DFT results

Calculations on Mn2BeB (Amm2) with r²SCAN yield a ΔH_f of -0.2 eV atom⁻¹.
Calculations on CuSbI (R-3m) with r2SCAN+rVV10 yield a ΔH_f of -0.1 eV atom⁻¹.
Calculations on NbW5B3 (Ima2) with r2SCAN+rVV10 yield a ΔH_f of -0.3 eV atom⁻¹.
Calculations on monoclinic indium digermanate with HSE yield a ΔH_f of -1.7 eV atom⁻¹.